Calculated properties

r2SCAN+rVV10 run on shorted metal-ferroelectric-metal structure of Pca2_1 Hf₀.₅Zr₀.₅O₂(001) with Ag(110) as top and bottom electrodes, 8-cation-plane ordered-alloy film, fcc Ag electrodes strained to the film's in-plane lattice, abrupt monodomain model, P referenced to cubic fluorite, interface at the head of P (remark: not checked against measurements; the electrode is strained by up to 6.8%; an electrode reconstructed) finished: areal density of contacts from the film's Hf to the electrode's Ag = 12.6 per nm², shortest length of contacts from the film's Hf to the electrode's Ag = 2.93 Å, mean length of contacts from the film's Hf to the electrode's Ag = 3.39 Å